{"formula": "pyrite-type MgSe2", "sg": "Pa-3", "xc": "G0W0 from r2SCAN, before the exciton", "calculated QP gap Eg (G₀W₀, no e–h interaction) [eV]": 3.26}
{"formula": "Tl4Si5O12", "sg": "C2/c", "xc": "G0W0 from r2SCAN, before the exciton", "calculated QP gap Eg (G₀W₀, no e–h interaction) [eV]": 5.41}
{"formula": "Nd(OH)2F", "sg": "P21/m", "xc": "G0W0 from r2SCAN, before the exciton", "remark": "4f levels left out", "calculated QP gap Eg (G₀W₀, no e–h interaction) [eV]": 7.70}
{"formula": "DyHCl2", "sg": "P63/mmc", "xc": "G0W0 from r2SCAN, before the exciton", "remark": "4f levels left out", "calculated QP gap Eg (G₀W₀, no e–h interaction) [eV]": 6.60}
{"formula": "CdAl4Sb4S", "sg": "Cm", "xc": "G0W0 from r2SCAN, before the exciton", "calculated QP gap Eg (G₀W₀, no e–h interaction) [eV]": 2.06}